According to r²SCAN+rVV10, LiBi3S5 in C2/m has a K_0 of 47 GPa.
At the r2SCAN level, PbTiTeO6 in Pna21 shows a K_0 of 137 GPa.
According to r2SCAN, GeSi8C9 in Imm2 has a K_0 of 223 GPa.
At the r2SCAN level, MgBeO2 in I-42d shows a K_0 of 164 GPa.